Computed values

We ran hybrid DFT (HSE06) on a defect pair of a gallium-on-magnesium substitution and a titanium-on-magnesium substitution in magnesia (MgO) (Fm3̄m, #225) (charge -1, spin 1, about C2v symmetry, nucleus: O with 4 Mg at 1.90 to 2.11 Å and 1 Ti at 2.16 Å, 2.16 Å from the atom with the most spin, mean of 2 alike) and found that its principal component of A(¹⁷O) with the smallest absolute value is 2.54 MHz, its principal component of A(¹⁷O) with the second-largest magnitude is -3.81 MHz, its ¹⁷O A-tensor eigenvalue of largest magnitude is 4.04 MHz and its core contribution to the ¹⁷O Fermi contact term is 1.48 MHz.
When an iridium-on-gallium substitution in monoclinic gallia (charge +1, spin 1/2, on the Ga site with 6 O at a mean 2.00 Å, about Cs symmetry, nucleus: O with 2 Ga at 1.88 Å and 1 Ir at 1.95 Å, 1.95 Å from the atom with the most spin) is calculated with hybrid DFT (HSE06), the principal component of A(¹⁷O) with the smallest absolute value is 6.73 MHz, the principal component of A(¹⁷O) with the second-largest magnitude is 7.56 MHz, the ¹⁷O A-tensor eigenvalue of largest magnitude is -59.1 MHz and the core contribution to the ¹⁷O Fermi contact term is 18.0 MHz.
We ran hybrid DFT (HSE06) on a defect pair of a tantalum-on-hafnium substitution and interstitial hydrogen in o-hafnium dioxide (Pca2₁, #29) (charge -1, spin 1/2, about C1 symmetry, nucleus: O with 3 Hf at 2.08 to 2.45 Å, 1 H at 2.09 Å and 1 Ta at 2.20 Å, 2.2 Å from the atom with the most spin) (remark: the electron may be partly the host's own) and found that its principal component of A(¹⁷O) with the smallest absolute value is 3.38 MHz, its principal component of A(¹⁷O) with the second-largest magnitude is 5.95 MHz, its ¹⁷O A-tensor eigenvalue of largest magnitude is -8.24 MHz and its core contribution to the ¹⁷O Fermi contact term is 1.59 MHz.
When interstitial nickel in corundum (aluminium oxide) (charge -1, spin 1/2, about C1 symmetry, nucleus: O with 3 Al at 1.82 to 1.90 Å and 1 Ni at 1.97 Å, 1.97 Å from the atom with the most spin) is calculated with hybrid DFT (HSE06) (remark: this charge is never the stable one), the principal component of A(¹⁷O) with the smallest absolute value is -159 MHz, the principal component of A(¹⁷O) with the second-largest magnitude is -160 MHz, the ¹⁷O A-tensor eigenvalue of largest magnitude is -221 MHz and the core contribution to the ¹⁷O Fermi contact term is 14.7 MHz.
We ran hybrid DFT (HSE06) on a defect pair of a phosphorus-on-silicon substitution and a hafnium vacancy defect in hafnium orthosilicate (HfSiO₄) (I4₁/amd, #141) (charge 0, spin 1/2, about C1 symmetry, nucleus: O with 1 Si at 1.63 Å and 2 Hf at 2.10 to 2.33 Å, 2.76 Å from the atom with the most spin) (remark: this charge is never the stable one) and found that its principal component of A(¹⁷O) with the smallest absolute value is -0.65 MHz, its principal component of A(¹⁷O) with the second-largest magnitude is -0.78 MHz, its ¹⁷O A-tensor eigenvalue of largest magnitude is -17.3 MHz and its core contribution to the ¹⁷O Fermi contact term is 4.31 MHz.
When Si on Hf's site next to interstitial O in HfZrO4 (Pc) (polar orthorhombic phase, Hf and Zr in alternate (001) planes, charge +1, spin 1/2, about C1 symmetry, nucleus: O with 1 O at 1.31 Å and 1 Si at 1.83 Å, part of the defect and with the most spin) is calculated with hybrid DFT (HSE06) (remark: this charge is never the stable one), the principal component of A(¹⁷O) with the smallest absolute value is 46.6 MHz, the principal component of A(¹⁷O) with the second-largest magnitude is 49.8 MHz, the ¹⁷O A-tensor eigenvalue of largest magnitude is -256 MHz and the core contribution to the ¹⁷O Fermi contact term is 84.8 MHz.
When a technetium-on-titanium substitution in tetragonal strontium titanium oxide (charge +2, spin 1/2, about C1 symmetry, nucleus: O with 1 Tc at 1.82 Å, 1 Ti at 2.21 Å and 2 Sr at 2.73 Å, 1.82 Å from the atom with the most spin) is calculated with hybrid DFT (HSE06) (remark: some of the distortion may be the host's own), the principal component of A(¹⁷O) with the smallest absolute value is -1.86 MHz, the principal component of A(¹⁷O) with the second-largest magnitude is 5.06 MHz, the ¹⁷O A-tensor eigenvalue of largest magnitude is 5.33 MHz and the core contribution to the ¹⁷O Fermi contact term is -4.95 MHz.
We ran hybrid DFT (HSE06) on a technetium-on-titanium substitution in rutile titania (charge -2, spin 3/2, about Cs symmetry, nucleus: O with 3 Ti at 1.87 to 2.03 Å, 4.58 Å from the atom with the most spin) (remark: this charge is never the stable one) and found that its principal component of A(¹⁷O) with the smallest absolute value is 0.10 MHz, its principal component of A(¹⁷O) with the second-largest magnitude is 2.78 MHz, its ¹⁷O A-tensor eigenvalue of largest magnitude is 3.41 MHz and its core contribution to the ¹⁷O Fermi contact term is -0.41 MHz.
When Ge on Y's site next to N on O's site in cubic Y2O3 (Ia-3) (charge +1, spin 1/2, on the Y site with 6 O at a mean 2.28 Å, about C1 symmetry, nucleus: O with 1 Ge at 1.83 Å and 3 Y at 2.38 to 2.48 Å, 2.84 Å from the atom with the most spin) is calculated with hybrid DFT (HSE06), the principal component of A(¹⁷O) with the smallest absolute value is -1.58 MHz, the principal component of A(¹⁷O) with the second-largest magnitude is -1.79 MHz, the ¹⁷O A-tensor eigenvalue of largest magnitude is -13.0 MHz and the core contribution to the ¹⁷O Fermi contact term is 2.77 MHz.
When an iridium-on-zinc substitution in zincite (zinc(II) oxide) (charge +2, spin 1/2, about Cs symmetry, nucleus: O with 4 Zn at 1.94 to 1.98 Å, 5.05 Å from the atom with the most spin, mean of 2 alike) is calculated with hybrid DFT (HSE06) (remark: sensitive to the k-mesh; rough, as it's sensitive to the k-mesh), the principal component of A(¹⁷O) with the smallest absolute value is -1.82 MHz, the principal component of A(¹⁷O) with the second-largest magnitude is -1.86 MHz, the ¹⁷O A-tensor eigenvalue of largest magnitude is -4.49 MHz and the core contribution to the ¹⁷O Fermi contact term is 0.66 MHz.
When a cobalt-on-zirconium substitution in baddeleyite (zirconium oxide) (charge -1, spin 2, about C1 symmetry, nucleus: O with 1 Co at 1.89 Å and 2 Zr at 2.06 to 2.16 Å, 1.89 Å from the atom with the most spin) is calculated with hybrid DFT (HSE06), the principal component of A(¹⁷O) with the smallest absolute value is -13.5 MHz, the principal component of A(¹⁷O) with the second-largest magnitude is -16.7 MHz, the ¹⁷O A-tensor eigenvalue of largest magnitude is -27.6 MHz and the core contribution to the ¹⁷O Fermi contact term is 7.29 MHz.